[r2SCAN meta-GGA] CoNiAs₄ [No. 14]: formation energy from the elements = -0.28 eV atom⁻¹
[r2SCAN meta-GGA] Cs₂Cd₂InAlTe₆ [No. 15]: formation energy from the elements = -0.84 eV atom⁻¹